According to hybrid DFT (HSE06), the (010) surface plane of Cs2BaCd2Te4 in No. 12 (4.7 Å film) has a calculated band-gap energy of 2.69 eV.